First-principles data

Formula	Space group	Method	Result
cubic cesium tin bromide	#221	PBE	net spin moment 0.00 μB per atom
CrTh(PO4)2	P-1	r²SCAN+U	E_form -2.91 eV/atom
AsCuFeO5	#15	r2SCAN	crystal density 4.82 g cm⁻³; ΔE vs. competing phases 58 meV atom⁻¹; atomization energy per atom 4.46 eV/atom
half-Heusler IrSbZr	-	r2SCAN	E_form -1.11 eV/atom